DFT results

TaNbMoP3 (Amm2), neutral P vacancy (next to 2 Nb and 4 Ta), 30-atom cell by PBEsol => near-Fermi-level density of states (DOS, window half-width ≈ 0.4 eV) 0.419 states/eV per atom
Ni2 Y3 Zn1 (P4/mmm, No. 123) by OFR2 => near-Fermi-level density of states (DOS, window half-width ≈ 0.4 eV) 0.684 states/eV per atom
Hg1 Pd5 Se1 (P4/mmm, No. 123), substitutional Te on the Se site (Te<sub>Se</sub>), 1 out of 4 by HSE06 => near-Fermi-level density of states (DOS, window half-width ≈ 0.4 eV) 0.243 states/eV per atom
Cr4 S8 Sn1 (F-43m, No. 216) by r²SCAN => near-Fermi-level density of states (DOS, window half-width ≈ 0.4 eV) 0.266 states/eV per atom, DOS spin polarization near E<sub>F</sub> 91.68 %, maximum site-projected spin moment 2.887 μ_B
Nb1 O8 V3 (Cm, No. 8) by PBEsol => near-Fermi-level density of states (DOS, window half-width ≈ 0.4 eV) 0.429 states/eV per atom, DOS spin polarization near E<sub>F</sub> 88.48 %, maximum site-projected spin moment 1.210 μ_B
Mo2 P3 (P-6m2, No. 187), neutral P vacancy (V<sub>P</sub>) (4-fold site), periodic cell with 35 atoms by LDA => near-Fermi-level density of states (DOS, window half-width ≈ 0.4 eV) 0.318 states/eV per atom
S2 Sc3 Si1 (C2/m, No. 12) by LDA => near-Fermi-level density of states (DOS, window half-width ≈ 0.4 eV) 0.341 states/eV per atom
Pt1 Se8 Sn2 Ta1 (Pm, No. 6) by r²SCAN => near-Fermi-level density of states (DOS, window half-width ≈ 0.4 eV) 0.217 states/eV per atom
C2 P1 Se1 Ti4 (P-6m2, No. 187), substitutional Ge on the C site (Ge<sub>C</sub>), 1 out of 8 by r²SCAN => near-Fermi-level density of states (DOS, window half-width ≈ 0.4 eV) 0.419 states/eV per atom
FeNi3S4 (P-43m) by r²SCAN (remark: doubtful) => near-Fermi-level density of states (DOS, window half-width ≈ 0.4 eV) 0.623 states/eV per atom, DOS spin polarization near E<sub>F</sub> 48.88 %, maximum site-projected spin moment 2.288 μ_B
Ge5 Si8 Sn1 (R3m, No. 160) by r²SCAN => near-Fermi-level density of states (DOS, window half-width ≈ 0.4 eV) 0.075 states/eV per atom
Sr3 Zn11 (Immm, No. 71), substitutional Ta on the Sr site (Ta<sub>Sr</sub>) (17-fold site), 11.1% Ta-doped by PBEsol => near-Fermi-level density of states (DOS, window half-width ≈ 0.4 eV) 0.419 states/eV per atom